AM05 predicts that CuRhCa₃ (P2₁/m, no. 11) ((100) biaxial strain, ε = -0.8%) (remark: doubtful) has a DOS near EF (about ±0.2 eV) of 0.367 states/eV per atom.
SevenNet-l3i5 (machine-learned potential) gives PtIrTi₆ (Pm3̄, no. 200) a mean atomic volume of 16 Å3/atom.
MGGAC predicts that Ni₅Pr (P6/mmm, no. 191) has a net magnetic moment μ of 0.6 Bohr magnetons per atom.
DFT (PBEsol) gives B20 MnSi (P2₁3, no. 198) (under 15 GPa) a net magnetic moment μ of 0.4 Bohr magnetons per atom. Experiment gives MnSi (B20, P213) at ambient pressure a saturation moment per atom of 0.2 μB (spontaneous moment per Mn; helimagnetic in zero field).
HSE06 hybrid DFT predicts that BiSn₃Cu₄Ba₂ (P4̄m2, no. 115) (+2% (100) biaxial strain, out-of-plane dimension fixed) (remark: doubtful) has a DOS near EF (about ±0.2 eV) of 0.462 states/eV per atom.
DFT (PBEsol) predicts that Y₂NBi (P4/nmm, no. 129) (applied [100]–[001] shear of +2.25%) has a DOS near EF (about ±0.2 eV) of 0.117 states/eV per atom, an E_strain of 0.768 meV/atom and a shear stress of 0.479 GPa.
PET-MAD-S 1.6 (machine-learned potential) gives TiRhAuSn (F-43m) a mean atomic volume of 17 Å3/atom.
LDA (VWN) gives ScHf₂N (P6₃/mmc, no. 194) a DOS near EF (about ±0.2 eV) of 1.056 states/eV per atom.
GFN1-xTB (tight binding) predicts that Nb2SeS (Pmm2) (Pmm2 order with 50% unlike pairs) has a DOS near EF (about ±0.4 eV) of 1.816 states/eV per atom.
DFT (PBEsol) predicts that Au₇CoSi₂ (I4/mmm, no. 139) has a net magnetic moment μ of 0.2 Bohr magnetons per atom.
HSE06 hybrid DFT predicts that InTi₄N₂S (P6̄m2, no. 187) ((112̄0) biaxial strain, ε = +1.2%) has a DOS near EF (about ±0.2 eV) of 0.398 states/eV per atom, an E_strain of 4.299 meV/atom and a mean in-plane stress σ∥ (positive = tensile) of 4.297 GPa.
HSE06 hybrid DFT gives Hf₂NbCr₃N₆ (P3m1, no. 156) (under 7.5 GPa) a calculated energy gap of 0.0 eV.
rVV10 gives WZrSTe3 (P3m1) a ΔEf of -0.4 eV/atom.
DFT-LDA gives Zr2Sn2S7Se (P3m1) a hole conductivity effective mass (directional harmonic mean) of 0.562 m_0.
MACE-MPA-0 (machine-learned potential) gives PbZn₅Sc₂ (Amm2, no. 38) (remark: doubtful: it relaxed to a cell whose proportions differ from the given one's by over 8%) a mean atomic volume of 18 Å3/atom.
HSE06 hybrid DFT gives InAlFe₃Si₃ (P1̄, no. 2) a calculated minimum direct band gap of 1.064 eV.
AM05 gives YNaSSe (R3m, no. 160) a calculated energy gap of 1.9 eV.
r2SCAN+rVV10 gives NiN₄H₆O₄ (C2/m, no. 12) (under 2 GPa) a threshold energy for strong absorption (10 per micrometer) of 2.615 eV, a reflectivity at 589 nm of 14.71 %, a real refractive index (589 nm) of 2.235, an extinction coefficient at 589 nm of 0.128, a real refractive index (193 nm) of 0.614 and an extinction coefficient at 193 nm of 0.920.
DFT (PBEsol) predicts that FeCo2Ni2 (R3m) (-0.75% biaxial strain in the (0001) plane) has a calculated energy gap of 0.0 eV.
DFT (PBEsol) predicts that BaMnOsO6 (P-31m) has a DOS near EF (about ±0.4 eV) of 0.457 states/eV per atom, a degree of spin polarisation around EF of 32.55 %, a highest spin moment of any atom of 2.193 Bohr magnetons and a total-energy difference E − E(ordered P312) of 63.91 meV/atom.
HSE06 hybrid DFT predicts that MgPb₃S₄ (Pmn2₁, no. 31) has a calculated energy gap of 1.3 eV.
DFT (PBEsol) gives Ni₃Co₄ (I4/mmm, no. 139) a mean atomic volume of 10 Å3/atom.
r2SCAN-L gives SnGe₄Se₂Te₃ (R3m, no. 160) (remark: doubtful: it includes the strain energy of another functional's geometry) a ΔEf of -0.1 eV/atom.
SevenNet-0 (machine-learned potential) gives Cd₂Pb₆TeSSe₆ (I4mm, no. 107) a mean atomic volume of 29 Å3/atom.